DFT results

F-covered amorphous SiO2 (4.1 F atoms/nm²), ligand transfer F* + AlCl3 → Cl* + AlFCl2, which hands Cl to a top Si atom (originally bonded to 3 O and 1 F), cell area 1.45 nm² by transition-state theory on RPBE//r2SCAN+rVV10 (remark: r2SCAN+rVV10 missed its lab check on barriers; a higher saddle may lie on the way; one patch of a glass that a learned potential made; the surface is metastable, as it has a lower form) -> log10 of the rate of crossing the barrier in s⁻¹ (from the gas at 1 Torr, per free site, 150 °C) -9.6, log10 of the rate of crossing the barrier in s⁻¹ (from the gas at 1 Torr, per free site, 250 °C) -7.6, log10 of the rate of crossing the barrier in s⁻¹ (from the gas at 1 Torr, per free site, 350 °C) -6.2